First-principles data

ZnO, substitutional sodium on the zinc site (Na_Zn), defects of charge -1 at 1 × 10²⁰ cm⁻³, no scattering by free electrons or holes / HSE06 (partly with r2SCAN force constants) + T-matrix and Boltzmann transport (remark: the same calculation in r2SCAN missed its lab check on dopants that give free carriers; the defect's scattering is probably a little low) / mean phonon-defect scattering rate from the force-constant change alone (1.5 THz): 1.5 ns⁻¹ / mean phonon-defect scattering rate from the force-constant change alone (2 THz): 6.2 ns⁻¹ / mean phonon-defect scattering rate from the force-constant change alone (3 THz): 38 ns⁻¹ / mean phonon-defect scattering rate from the force-constant change alone (4 THz): 26 ns⁻¹
rutile SnO2 (P42/mnm), P on O's site, charge +5, P relaxed off the site, like an interstitial beside a vacancy, no free-carrier scattering, 1e20 defects/cm³ / r2SCAN + T-matrix and Boltzmann transport (remark: this method missed its lab check on dopants that give free carriers; the defect's scattering is probably a little low; its structure depends on the supercell's size) / mean phonon-defect scattering rate from the force-constant change alone (1.5 THz): 30 ns⁻¹ / mean phonon-defect scattering rate from the force-constant change alone (2 THz): 210 ns⁻¹ / mean phonon-defect scattering rate from the force-constant change alone (3 THz): 240 ns⁻¹ / mean phonon-defect scattering rate from the force-constant change alone (4 THz): 210 ns⁻¹ / mean phonon-defect scattering rate from the force-constant change alone (6 THz): 240 ns⁻¹ / mean phonon-defect scattering rate from the force-constant change alone (8 THz): 230 ns⁻¹
Ge, substitutional hafnium impurity (Hf_Ge), 1×10²⁰ cm⁻³ neutral defects, hafnium relaxed off-site into a vacancy–interstitial-like configuration / HSE06 (partly with r2SCAN force constants) + T-matrix and Boltzmann transport (remark: the same calculation in r2SCAN missed its lab check; rough, as its electronic state depends on the k-points) / mean phonon-defect scattering rate from the force-constant change alone (0.5 THz): 0.82 ns⁻¹ / mean phonon-defect scattering rate from the force-constant change alone (1 THz): 87 ns⁻¹ / mean phonon-defect scattering rate from the force-constant change alone (1.5 THz): 89 ns⁻¹ / mean phonon-defect scattering rate from the force-constant change alone (2 THz): 90 ns⁻¹ / mean phonon-defect scattering rate from the force-constant change alone (3 THz): 130 ns⁻¹ / mean phonon-defect scattering rate from the force-constant change alone (4 THz): 240 ns⁻¹
c-BAs, interstitial chromium (Cr_i), neutral point defects, number density 1·10²⁰ cm⁻³ / PBEsol (partly with r2SCAN force constants) + T-matrix and Boltzmann transport (remark: the same calculation in r2SCAN missed its lab check; from a small supercell, whose images affect the defect strongly) / mean phonon-defect scattering rate from the force-constant change alone (1.5 THz): 0.34 ns⁻¹ / mean phonon-defect scattering rate from the force-constant change alone (2 THz): 1.3 ns⁻¹ / mean phonon-defect scattering rate from the force-constant change alone (3 THz): 21 ns⁻¹ / mean phonon-defect scattering rate from the force-constant change alone (4 THz): 150 ns⁻¹ / mean phonon-defect scattering rate from the force-constant change alone (6 THz): 110 ns⁻¹ / mean phonon-defect scattering rate from the force-constant change alone (8 THz): 72 ns⁻¹
MgO, substitutional lead on the magnesium site (Pb_Mg), neutral point defects, number density 1·10²⁰ cm⁻³ / HSE06 (partly with r2SCAN force constants) + T-matrix and Boltzmann transport (remark: the same calculation in r2SCAN missed its lab check) / mean phonon-defect scattering rate from the force-constant change alone (2 THz): 0.32 ns⁻¹ / mean phonon-defect scattering rate from the force-constant change alone (3 THz): 2.0 ns⁻¹ / mean phonon-defect scattering rate from the force-constant change alone (4 THz): 8.9 ns⁻¹ / mean phonon-defect scattering rate from the force-constant change alone (6 THz): 140 ns⁻¹ / mean phonon-defect scattering rate from the force-constant change alone (8 THz): 140 ns⁻¹ / mean phonon-defect scattering rate from the force-constant change alone (12 THz): 200 ns⁻¹
β-Si3N4 (#176), substitutional oxygen on the nitrogen site (O_N), N 2c site on the threefold axis, -1 charge state, free-carrier scattering neglected, defect concentration 1 × 10²⁰ cm⁻³ / HSE06 (partly with r2SCAN force constants) + T-matrix and Boltzmann transport (remark: the same calculation in r2SCAN missed its lab check on dopants that give free carriers; the defect's scattering is probably a little low; this method makes the pure crystal's conductivity far too high) / mean phonon-defect scattering rate from the force-constant change alone (2 THz): 0.45 ns⁻¹ / mean phonon-defect scattering rate from the force-constant change alone (3 THz): 6.4 ns⁻¹ / mean phonon-defect scattering rate from the force-constant change alone (4 THz): 8.3 ns⁻¹ / mean phonon-defect scattering rate from the force-constant change alone (6 THz): 130 ns⁻¹ / mean phonon-defect scattering rate from the force-constant change alone (8 THz): 130 ns⁻¹ / mean phonon-defect scattering rate from the force-constant change alone (12 THz): 140 ns⁻¹
3C-SiC (F-43m), Cu on Si's site, neutral, 3 unpaired electrons, 1e20 defects/cm³ / r2SCAN + T-matrix and Boltzmann transport (remark: this method missed its lab check; leaves out scattering by the defect's spin or reorientation) / mean phonon-defect scattering rate from the force-constant change alone (2 THz): 0.086 ns⁻¹ / mean phonon-defect scattering rate from the force-constant change alone (3 THz): 0.46 ns⁻¹ / mean phonon-defect scattering rate from the force-constant change alone (4 THz): 1.6 ns⁻¹ / mean phonon-defect scattering rate from the force-constant change alone (6 THz): 16 ns⁻¹ / mean phonon-defect scattering rate from the force-constant change alone (8 THz): 130 ns⁻¹ / mean phonon-defect scattering rate from the force-constant change alone (12 THz): 85 ns⁻¹
GaAs, substitutional oxygen on the arsenic site (O_As), neutral charge state, spin S = 1/2, off-site relaxation of oxygen, concentration 1x10^20 cm^-3 / HSE06 (partly with r2SCAN force constants) + T-matrix and Boltzmann transport (remark: the same calculation in r2SCAN missed its lab check; leaves out scattering by the defect's spin or reorientation) / mean phonon-defect scattering rate from the force-constant change alone (0.5 THz): 0.089 ns⁻¹ / mean phonon-defect scattering rate from the force-constant change alone (1 THz): 2.5 ns⁻¹ / mean phonon-defect scattering rate from the force-constant change alone (1.5 THz): 45 ns⁻¹ / mean phonon-defect scattering rate from the force-constant change alone (2 THz): 74 ns⁻¹ / mean phonon-defect scattering rate from the force-constant change alone (3 THz): 70 ns⁻¹ / mean phonon-defect scattering rate from the force-constant change alone (4 THz): 21 ns⁻¹
InP, substitutional tin on the phosphorus site (Sn_P), defects of charge -1 at 1 × 10²⁰ cm⁻³, no scattering by free electrons or holes / PBEsol (partly with r2SCAN force constants) + T-matrix and Boltzmann transport (remark: the same calculation in r2SCAN missed its lab check on dopants that give free carriers; the defect's scattering is probably a little low) / mean phonon-defect scattering rate from the force-constant change alone (0.5 THz): 0.034 ns⁻¹ / mean phonon-defect scattering rate from the force-constant change alone (1 THz): 1.1 ns⁻¹ / mean phonon-defect scattering rate from the force-constant change alone (1.5 THz): 58 ns⁻¹ / mean phonon-defect scattering rate from the force-constant change alone (2 THz): 51 ns⁻¹ / mean phonon-defect scattering rate from the force-constant change alone (3 THz): 1.9 ns⁻¹
ZnInGaO4 (#160), substitutional germanium on the indium site (Ge_In), ordered model, q = +1, n_def = 1×10²⁰ cm⁻³, without phonon-carrier scattering / PBEsol (partly with r2SCAN force constants) + T-matrix and Boltzmann transport (remark: the same calculation in r2SCAN missed its lab check on dopants that give free carriers; the defect's scattering is probably a little low; the real, disordered material conducts heat much less well) / mean phonon-defect scattering rate from the force-constant change alone (0.5 THz): 0.0066 ns⁻¹ / mean phonon-defect scattering rate from the force-constant change alone (1 THz): 0.089 ns⁻¹ / mean phonon-defect scattering rate from the force-constant change alone (1.5 THz): 0.41 ns⁻¹ / mean phonon-defect scattering rate from the force-constant change alone (2 THz): 1.2 ns⁻¹ / mean phonon-defect scattering rate from the force-constant change alone (3 THz): 21 ns⁻¹ / mean phonon-defect scattering rate from the force-constant change alone (4 THz): 41 ns⁻¹
tetragonal GeO2, substitutional phosphorus on the germanium site (P_Ge), defects of charge +1 at 1 × 10²⁰ cm⁻³, no scattering by free electrons or holes / HSE06 (partly with r2SCAN force constants) + T-matrix and Boltzmann transport (remark: the same calculation in r2SCAN missed its lab check on dopants that give free carriers; the defect's scattering is probably a little low) / mean phonon-defect scattering rate from the force-constant change alone (1.5 THz): 0.11 ns⁻¹ / mean phonon-defect scattering rate from the force-constant change alone (2 THz): 0.35 ns⁻¹ / mean phonon-defect scattering rate from the force-constant change alone (3 THz): 2.3 ns⁻¹ / mean phonon-defect scattering rate from the force-constant change alone (4 THz): 11 ns⁻¹ / mean phonon-defect scattering rate from the force-constant change alone (6 THz): 56 ns⁻¹ / mean phonon-defect scattering rate from the force-constant change alone (8 THz): 62 ns⁻¹
C (Fd-3m), Mn at a substitutional site, 1 × 10^20 defects per cm^3, each with charge +1 and 2 unpaired electrons, no phonon scattering by free carriers / HSE06 (partly with r2SCAN force constants) + T-matrix and Boltzmann transport (remark: the same calculation in r2SCAN missed its lab check on dopants that give free carriers; leaves out scattering by the defect's spin or reorientation; from a small supercell, whose images affect the defect strongly) / mean phonon-defect scattering rate from the force-constant change alone (4 THz): 0.48 ns⁻¹ / mean phonon-defect scattering rate from the force-constant change alone (6 THz): 2.9 ns⁻¹ / mean phonon-defect scattering rate from the force-constant change alone (8 THz): 14 ns⁻¹ / mean phonon-defect scattering rate from the force-constant change alone (12 THz): 340 ns⁻¹ / mean phonon-defect scattering rate from the force-constant change alone (16 THz): 140 ns⁻¹ / mean phonon-defect scattering rate from the force-constant change alone (24 THz): 110 ns⁻¹
beta-Ga2O3 (C2/m), interstitial H, charge +1, no free-carrier scattering, 1e20 defects/cm³ / HSE06 (partly with r2SCAN force constants) + T-matrix and Boltzmann transport (remark: the same calculation in r2SCAN missed its lab check on dopants that give free carriers; the defect's scattering is probably a little low; the longest shear waves are probably too slow) / mean phonon-defect scattering rate from the force-constant change alone (1 THz): 0.066 ns⁻¹
zinc-blende AlP (#216), substitutional carbon on the phosphorus site (C_P), defects of charge -1 at 1 × 10²⁰ cm⁻³, no scattering by free electrons or holes / r2SCAN + T-matrix and Boltzmann transport (remark: this method missed its lab check on dopants that give free carriers; the defect's scattering is probably a little low) / mean phonon-defect scattering rate from the force-constant change alone (1 THz): 0.018 ns⁻¹ / mean phonon-defect scattering rate from the force-constant change alone (1.5 THz): 0.12 ns⁻¹ / mean phonon-defect scattering rate from the force-constant change alone (2 THz): 0.53 ns⁻¹ / mean phonon-defect scattering rate from the force-constant change alone (3 THz): 5.0 ns⁻¹ / mean phonon-defect scattering rate from the force-constant change alone (4 THz): 28 ns⁻¹ / mean phonon-defect scattering rate from the force-constant change alone (6 THz): 110 ns⁻¹
BN (F-43m), In on B's site, neutral, 1e20 defects/cm³ / PBEsol (partly with r2SCAN force constants) + T-matrix and Boltzmann transport (remark: the same calculation in r2SCAN missed its lab check; from a small supercell, whose images affect the defect strongly) / mean phonon-defect scattering rate from the force-constant change alone (3 THz): 0.17 ns⁻¹ / mean phonon-defect scattering rate from the force-constant change alone (4 THz): 0.56 ns⁻¹ / mean phonon-defect scattering rate from the force-constant change alone (6 THz): 3.6 ns⁻¹ / mean phonon-defect scattering rate from the force-constant change alone (8 THz): 18 ns⁻¹ / mean phonon-defect scattering rate from the force-constant change alone (12 THz): 200 ns⁻¹ / mean phonon-defect scattering rate from the force-constant change alone (16 THz): 120 ns⁻¹
AlAs, substitutional carbon on the aluminum site (C_Al), defects of charge -1 at 1 × 10²⁰ cm⁻³, no scattering by free electrons or holes / HSE06 (partly with r2SCAN force constants) + T-matrix and Boltzmann transport (remark: the same calculation in r2SCAN missed its lab check on dopants that give free carriers; the defect's scattering is probably a little low; from a small supercell, whose images affect the defect strongly; the force constants are rough) / mean phonon-defect scattering rate from the force-constant change alone (0.5 THz): 0.045 ns⁻¹ / mean phonon-defect scattering rate from the force-constant change alone (1 THz): 0.83 ns⁻¹ / mean phonon-defect scattering rate from the force-constant change alone (1.5 THz): 5.3 ns⁻¹ / mean phonon-defect scattering rate from the force-constant change alone (2 THz): 23 ns⁻¹ / mean phonon-defect scattering rate from the force-constant change alone (3 THz): 34 ns⁻¹ / mean phonon-defect scattering rate from the force-constant change alone (4 THz): 31 ns⁻¹
GaP, substitutional indium on the gallium site (In_Ga), neutral point defects, number density 1·10²⁰ cm⁻³ / HSE06 (partly with r2SCAN force constants) + T-matrix and Boltzmann transport (remark: the same calculation in r2SCAN missed its lab check) / mean phonon-defect scattering rate from the force-constant change alone (0.5 THz): 0.0010 ns⁻¹ / mean phonon-defect scattering rate from the force-constant change alone (1 THz): 0.018 ns⁻¹ / mean phonon-defect scattering rate from the force-constant change alone (1.5 THz): 0.13 ns⁻¹ / mean phonon-defect scattering rate from the force-constant change alone (2 THz): 0.86 ns⁻¹ / mean phonon-defect scattering rate from the force-constant change alone (3 THz): 20 ns⁻¹
alpha-Al2O3 (R-3c), Cd on Al's site, charge -1, no free-carrier scattering, 1e20 defects/cm³ / PBEsol (partly with r2SCAN force constants) + T-matrix and Boltzmann transport (remark: the same calculation in r2SCAN missed its lab check on dopants that give free carriers; the defect's scattering is probably a little low) / mean phonon-defect scattering rate from the force-constant change alone (2 THz): 0.40 ns⁻¹ / mean phonon-defect scattering rate from the force-constant change alone (3 THz): 2.2 ns⁻¹ / mean phonon-defect scattering rate from the force-constant change alone (4 THz): 8.6 ns⁻¹ / mean phonon-defect scattering rate from the force-constant change alone (6 THz): 100 ns⁻¹ / mean phonon-defect scattering rate from the force-constant change alone (8 THz): 110 ns⁻¹ / mean phonon-defect scattering rate from the force-constant change alone (12 THz): 150 ns⁻¹
wurtzite GaN (P63mc), Zn on Ga's site, charge -1, no free-carrier scattering, 1e20 defects/cm³ / HSE06 (partly with r2SCAN force constants) + T-matrix and Boltzmann transport (remark: the same calculation in r2SCAN missed its lab check on dopants that give free carriers; the defect's scattering is probably a little low) / mean phonon-defect scattering rate from the force-constant change alone (1 THz): 0.012 ns⁻¹ / mean phonon-defect scattering rate from the force-constant change alone (1.5 THz): 0.060 ns⁻¹ / mean phonon-defect scattering rate from the force-constant change alone (2 THz): 0.19 ns⁻¹ / mean phonon-defect scattering rate from the force-constant change alone (3 THz): 1.4 ns⁻¹ / mean phonon-defect scattering rate from the force-constant change alone (4 THz): 14 ns⁻¹ / mean phonon-defect scattering rate from the force-constant change alone (6 THz): 28 ns⁻¹
AlN, substitutional erbium on the aluminum site (Er_Al), neutral point defects, number density 1·10²⁰ cm⁻³ / PBEsol (partly with r2SCAN force constants) + T-matrix and Boltzmann transport (remark: the same calculation in r2SCAN missed its lab check) / mean phonon-defect scattering rate from the force-constant change alone (2 THz): 0.80 ns⁻¹ / mean phonon-defect scattering rate from the force-constant change alone (3 THz): 5.3 ns⁻¹ / mean phonon-defect scattering rate from the force-constant change alone (4 THz): 28 ns⁻¹ / mean phonon-defect scattering rate from the force-constant change alone (6 THz): 160 ns⁻¹ / mean phonon-defect scattering rate from the force-constant change alone (8 THz): 70 ns⁻¹ / mean phonon-defect scattering rate from the force-constant change alone (12 THz): 19 ns⁻¹
zinc-blende BP (F-43m), Sb on B's site, neutral, 1e20 defects/cm³ / PBEsol (partly with r2SCAN force constants) + T-matrix and Boltzmann transport (remark: the same calculation in r2SCAN missed its lab check; rough, as its electronic state depends on the k-points) / mean phonon-defect scattering rate from the force-constant change alone (1.5 THz): 0.29 ns⁻¹ / mean phonon-defect scattering rate from the force-constant change alone (2 THz): 1.1 ns⁻¹ / mean phonon-defect scattering rate from the force-constant change alone (3 THz): 23 ns⁻¹ / mean phonon-defect scattering rate from the force-constant change alone (4 THz): 130 ns⁻¹ / mean phonon-defect scattering rate from the force-constant change alone (6 THz): 73 ns⁻¹ / mean phonon-defect scattering rate from the force-constant change alone (8 THz): 110 ns⁻¹
zinc-blende GeSi (F-43m), Ga on Ge's site, ordered model, charge -1, no free-carrier scattering, 1e20 defects/cm³ / r2SCAN + T-matrix and Boltzmann transport (remark: this method missed its lab check on dopants that give free carriers; the real, disordered material conducts heat much less well) / mean phonon-defect scattering rate from the force-constant change alone (0.5 THz): 0.00093 ns⁻¹ / mean phonon-defect scattering rate from the force-constant change alone (1 THz): 0.014 ns⁻¹ / mean phonon-defect scattering rate from the force-constant change alone (1.5 THz): 0.077 ns⁻¹ / mean phonon-defect scattering rate from the force-constant change alone (2 THz): 0.35 ns⁻¹ / mean phonon-defect scattering rate from the force-constant change alone (3 THz): 10 ns⁻¹ / mean phonon-defect scattering rate from the force-constant change alone (4 THz): 9.5 ns⁻¹
bixbyite In2O3 (#206), substitutional iron on the indium site (Fe_In), S6-symmetric In site, charge +2, 3 unpaired electrons, no free-carrier scattering, 1e20 defects/cm³ / r2SCAN + T-matrix and Boltzmann transport (remark: this method missed its lab check on dopants that give free carriers; the defect's scattering is probably a little low; leaves out scattering by the defect's spin or reorientation; the change in the bonds probably reaches beyond the atoms calculated) / mean phonon-defect scattering rate from the force-constant change alone (0.5 THz): 0.030 ns⁻¹ / mean phonon-defect scattering rate from the force-constant change alone (1 THz): 0.43 ns⁻¹ / mean phonon-defect scattering rate from the force-constant change alone (1.5 THz): 2.0 ns⁻¹ / mean phonon-defect scattering rate from the force-constant change alone (2 THz): 6.7 ns⁻¹ / mean phonon-defect scattering rate from the force-constant change alone (3 THz): 53 ns⁻¹ / mean phonon-defect scattering rate from the force-constant change alone (4 THz): 82 ns⁻¹